Simulation summary

We ran r2SCAN+rVV10 on antipolar o-Hf0.5Zr0.5O2 (Pbca) with 6.25% of cation sites occupied by Y and 6.25% by P (cell and ions relaxed to zero stress, single Hf14Zr14Y2P2O64 SQS cell) and found that its effective coordination number of P is 4.0, its mean bond length of P is 1.564 Å, its effective coordination number of O is 3.0 and its mean bond length of O is 2.061 Å.
We ran r2SCAN+rVV10 on antipolar orthorhombic (Pbca) Hf0.5Zr0.5O2 with Y on 3.12% of the cation sites and P on 3.12% of the cation sites (stress-free, one quasi-random Hf15Zr15YPO64 cell) and found that its effective coordination number of P is 4.0, its mean bond length of P is 1.560 Å, its effective coordination number of O is 3.2 and its mean bond length of O is 2.100 Å.